DFT results

Crystal	System	Method	Remark	Isotropic hyperfine parameter for ⁶⁹Ga [MHz]	⁶⁹Ga hyperfine tensor eigenvalue closest to zero [MHz]	⁶⁹Ga hyperfine principal value (intermediate in magnitude) [MHz]	⁶⁹Ga hyperfine tensor eigenvalue of greatest magnitude [MHz]
amorphous gallium-zinc oxide (5:1 Ga:Zn)	Ga atom (neighbours O at 1.84, 1.86, 1.86 and 1.87 Å; nearest metal Zn at 2.82 Å; 5.17 Å from the defect) at an O vacancy holding one H (charge 0; as H on metal; the missing O was bonded to 3 Ga; nearest metals Ga at 1.7 Å, Ga at 2.2 Å, Ga at 2.4 Å, Ga at 3.1 Å and Zn at 3.5 Å)	LAK on r2SCAN geometries	not checked against measurements; a learned potential made the glass; the isotropic part lacks core polarization; this form is never the stable one in HSE06	107	103	104	113
a-InGaZnO4 cooled at a rate of 270 × 10¹² K/s	Ga atom (neighbours O at 1.80, 1.82 and 1.83 Å; nearest metal Zn at 3.11 Å; 1.75 Å from the defect) with the most spin in its sphere at an O vacancy (charge +1; the missing O was bonded to 1 In, 1 Ga and 2 Zn; nearest metals Ga at 1.8 Å, Zn at 2.1 Å, In at 2.3 Å, Zn at 2.7 Å and Ga at 3.5 Å)	r2SCAN meta-GGA	not checked against measurements; a learned potential made the glass; it may ionize in a larger cell; this method's Ga and In couplings were 30 to 70% too small in two measured radicals; the isotropic part lacks core polarization; this form is never the stable one in HSE06	1016	970	971	1108
amorphous Ga2O3	Ga atom (neighbours O at 1.92, 1.96, 1.97, 2.09, 2.14 and 2.17 Å; nearest metal Ga at 3.08 Å; 4.97 Å from the defect) at interstitial H (charge 0; as a hydroxyl; nearest metals Ga at 2.4 Å, Ga at 2.6 Å, Ga at 2.6 Å, Ga at 3.2 Å and Ga at 3.2 Å)	r2SCAN meta-GGA	not checked against measurements; a learned potential made the glass; this method's Ga and In couplings were 30 to 70% too small in two measured radicals; the isotropic part lacks core polarization; this form is never the stable one in HSE06	249	244	245	257